Q: What does PBEsol on HSE06 geometries give for Be_C-O_C in diamond (carbon) (-1 charge state, S = 1/2, symmetry close to Cs)?
A: The net unpaired spin on all beryllium atoms combined is 0.00 electrons, the net unpaired spin on all carbon atoms combined is 0.90 electrons and the net unpaired spin on all oxygen atoms combined is 0.10 electrons.

Task: estimate the HSE06 result for Be_Ga-Be_Ga in gallium(III) nitride (-1 charge state, S = 1/2, symmetry close to Cs).
Answer: net unpaired spin on all beryllium atoms combined 0.01 electrons, net unpaired spin on all gallium atoms combined 0.00 electrons and net unpaired spin on all nitrogen atoms combined 1.00 electrons